Calculated properties

| compound | space group | case | functional | remark | result |
|---|---|---|---|---|---|
| ordered W<sub>0.5</sub>Mo<sub>0.5</sub>S<sub>2</sub> | - | Ga<sub>W</sub> in a sheet, 25% Ga-doped | HSE | doubtful | computed largest gap near E<sub>F</sub> 0.652 eV; net spin magnetization integrated over the cell 1 Bohr magnetons |
| ZnSiN<sub>2</sub> | P3m1 | In<sub>Zn</sub>, sublattice concentration 1/9 | HSE | - | computed largest gap near E<sub>F</sub> 1.608 eV; computed ε(lowest unoccupied) − ε(highest occupied) 0.000 eV |